Calculated properties

At the r2SCAN-D4//ωB97X-D3(BJ) level, the gas-phase oxidative addition Pt(acac)2 + H2O → PtH(acac)2(OH) (acac: acetylacetonate) (remark: the same calculation in ωB97M-V missed its lab check on activation energies) shows a singlet TS enthalpy relative to isolated reactants (T = 298 K) of 169.8 kJ/mol.
At the transition-state theory on HSE06-D3(BJ)//r2SCAN+rVV10 level, the reaction O-[C3H9Si]* + MoO2Cl2 → O-MoO2Cl* + [C3H9Si]Cl at a full inhibitor layer of hexamethyldisilazane (bound by SiMe3(NHSiMe3) + H* → SiC3H9* + SiC3H11N; 2.7 per nm²), less one molecule per cell, on amorphous Al2O3 surface bearing 7.2 OH groups per nm² (1.11 nm² surface unit cell, gas-phase pressure of 10 Pa) (remark: not checked against measurements; one patch of a glass that a learned potential made; the slab has a lower form; with estimated vibrations) shows a lg(r_net / s⁻¹) per site, competing pathways excluded, T = 250 °C of -3.3, a lg(r_net / s⁻¹) per site, competing pathways excluded, T = 400 °C of -3.0 and a lg(r_net / s⁻¹) per site, competing pathways excluded, T = 550 °C of -2.7.
At the r2SCAN+rVV10 level, monoclinic (P21/c) HfO2 with Lu on 12.5% of the cation sites and Nb on 12.5% of the cation sites (stress-free, one quasi-random Hf24Lu4Nb4O64 cell) (remark: not checked against measurements) shows a pseudocubic short-axis length of 5.094 Å, a second-longest pseudocubic lattice parameter of 5.195 Å and a length of the longest pseudocubic cell edge of 5.259 Å.
According to r2SCAN with semicore states, a Zn atom (bonded to 4 O at 1.87 to 2.01 Å) in a-In–Ga–Zn–O with cation ratio In:Ga:Zn = 3:1:2 (pristine structure from quench run 5) (remark: such values missed their lab check; a learned potential made the glass) has a ⁶⁷Zn quadrupolar coupling constant C_Q of -14.0 MHz.
At the HSE06 on r2SCAN geometries level, a Zn atom (bonded to 4 O; 3.17 Å from the defect) at an O vacancy holding one H (charge -1; as H on metal; the missing O was bonded to 2 In and 2 Zn; nearest metals Zn at 1.6 Å, In at 1.9 Å, Zn at 2.3 Å, In at 2.8 Å and Zn at 3.5 Å) in amorphous In-Ga-Zn oxide (In:Ga:Zn = 1:1:2) (remark: such values missed their lab check; a learned potential made the glass; metals trap two of the electrons, and in HSE06 such forms are almost never as stable as charge +1) shows a ⁶⁷Zn quadrupolar coupling constant C_Q of 33.4 MHz.
According to DFT (r2SCAN), interstitially incorporated Pb in amorphous SiO2 (total cell charge +2, mean over cells of the lowest-energy site) (remark: a learned potential made the glass) has a net atomic charge of Pb from Bader analysis of 1.58 e and a total spin moment M_tot of 0 Bohr magnetons.
According to RPBE//rev-vdW-DF2, the elementary step HI(ads) + Cl(ads) → HCl(ads) + I(ads) on Co(0001) has an activation energy relative to the separately adsorbed reactants of 0.07 eV.
At the CCSD(T)//ωB97X-D3(BJ) level, the dissociative (e,2e) reaction of gas-phase CF3CH2CH3 leading to neutral CH3CH2CF2 and the F⁺ ion (parent molecule: 1,1,1-trifluoropropane) shows a thermochemical threshold Eth(0 K) of 22.79 eV.
At the rev-vdW-DF2 level, the surface reaction CHCHO(ads) + O(ads) → CHCO(ads) + OH(ads) on Rh(211) shows a C-H separation at the saddle point for the dissociating bond of 1.46 Å, a H–O distance in the transition state, forming bond of 1.16 Å, a rigid-slab imaginary frequency at the first-order saddle point, given as a positive number of 1201 cm⁻¹, a net atomic Bader charges summed over the adsorbate in the transition state of -0.98 e and a zero-point energy correction to the forward activation energy of -0.17 eV.
According to rev-vdW-DF2, Ru(CH3C(O)CHC(CH2)O) on the Ru(10-15) surface (remark: this method missed its lab check) has a ΔE_form (ref. Ru(s), CH4(g), H2O(g), H2(g)) of 3.36 eV.
According to HISS, the hydrogen–platinum complex (H_i–Pt_Si) in silicon (overall spin moment 1 μB when the defect charge is 0, 0 μB when it is -1) (remark: the spin is unsure; this method missed its lab check) has an E(0/-) - E_VBM of 0.85 eV and an E_CBM - E(0/-) of 0.57 eV.
At the r2SCAN+rVV10 on rev-vdW-DF2 geometries level, an ordered monolayer of the thiol C6HF5S (R-SH → RS* + ½ H2, R = pentafluorophenyl) on bare Au(111) (remark: this kind of calculation missed its lab check; without the metal adatoms that real thiolates bind; without the herringbone reconstruction) shows a most stable coverage by energy per molecule (among 2.75, 3.43 and 3.92) of 3.43 molecules/nm².
According to a collision-limit estimate on PBE0-D3(BJ) with Lindemann falloff, the gas-phase reaction RhH(CO)4 → RhH(CO)3 + CO (remark: not checked against measurements) has a lg(k_upper / s⁻¹) at 300 °C, 100 Pa of N2 of 5.9.
At the transition-state theory with Eckart tunneling on PBE0-D3(BJ)//ωB97X-D3(BJ) level, the gas-phase formation of SiHCl2CH3 and Al(CH3)2Cl from SiHCl3 and Al(CH3)3 via ligand exchange (remark: not checked against measurements) shows a decadic logarithm of the reaction rate constant in cm³ per molecule per second at 100 °C in the high-pressure limit of -23.1, a decadic logarithm of the reaction rate constant in cm³ per molecule per second at 200 °C in the high-pressure limit of -21.4, a decadic logarithm of the reaction rate constant in cm³ per molecule per second at 300 °C in the high-pressure limit of -20.3 and a decadic logarithm of the reaction rate constant in cm³ per molecule per second at 400 °C in the high-pressure limit of -19.5.
At the PBE0-D3(BJ)//ωB97X-D3(BJ) level, the gas-phase dissociative ionization e⁻ + MoCl3(PMe3)2 → MoCl3(PMe3)⁺ + PMe3 + 2 e⁻ (remark: not checked against measurements) shows a thermochemical threshold Eth(0 K) of 8.09 eV.
According to LAK on r2SCAN geometries, a Ga atom (neighbours O at 1.90, 1.91 and 1.91 Å; H at 2.13 Å; nearest metal Ga at 2.96 Å; 1.97 Å from the defect) with the most spin in its sphere at an O vacancy holding one H (charge 0; as H on metal; the missing O was bonded to 3 Ga; nearest metals Ga at 1.8 Å, Ga at 2.0 Å, Ga at 2.2 Å, Ga at 3.2 Å and Ga at 3.3 Å) in amorphous Ga2O3 (remark: a learned potential made the glass; this form is never the stable one in HSE06) has a spin-up minus spin-down s-electron count in the atomic PAW sphere of 0.238 electrons, a p-electron spin moment of the atom within its PAW sphere of 0.124 electrons and a nd↑ − nd↓ in the atom's PAW sphere of -0.007 electrons.